crystal  symmetry  case  theory  remark  result
Ta4Ru  C2/m  -  GGA-PBEsol  -  volume 16.6 Å³/atom
Al3GaN3P  #8  neutral vacant Ga site (next to 4 N), 32-atom supercell  DFT-LDA  doubtful: the moment doesn't fit the electron count, so bands are partly filled on this k-mesh  net spin moment of the cell 2 μB; largest spin moment on one atom 0.607 μB